* Sr6PbO8 (Fm-3m): DFT (r2SCAN) mean Bader charge on strontium atoms 1.57 e, mean Bader charge on lead atoms 1.95 e, mean Bader charge on oxygen atoms -1.42 e
* Fe2IrPt (Cmmm): DFT (r2SCAN) DOS at the Fermi level (SOC included) 0.49 per eV per atom, cohesion energy calculated with SO coupling 5.43 eV per atom
* WMo2Cr3 (Cmmm): DFT (r2SCAN) wavelength of the reflectance dip 430 nm, dip reflectance 57 %
* La3Ga2Al9 (Immm): DFT (r2SCAN) DOS at EF 0.27 per eV per atom
* Ti3Ni4 (R-3): DFT (r2SCAN) minimum Ti–Ni interatomic distance 2.42 angstrom, Ni–Ni nearest-neighbor distance 2.50 angstrom
* Y3Ni3Cu (Cmcm): DFT (r2SCAN) absorption cross section per particle volume (C_abs/V) for a small sphere immersed in water, 400 to 700 nm 16 μm²/μm³, absorption cross section per particle volume (C_abs/V) for a small sphere immersed in water, 700 to 1350 nm 5.2 μm²/μm³
* FeTiWO6 (P4_2nm): r2SCAN+U spacing between the uppermost valence band and the next one of like spin 0.00 eV
* Fe7O4(PO4)4 (P-1): r2SCAN+U mean Bader charge on iron atoms 1.93 e, mean Bader charge on phosphorus atoms 3.91 e, mean Bader charge on oxygen atoms -1.46 e